Simulation summary

1. ZnPd2In (Fm-3m): PBEsol crystal density 10.52 g/cm3, mean NN distance 2.721 Å, cell parameter a 6.284 Å, avg. NN distance at the Zn site (8 neighbors) 2.721 Å
2. HfZrMoN2 (Cm): AM05 (remark: doubtful: it includes the strain energy of another functional's geometry) formation energy per atom -1.33 eV atom⁻¹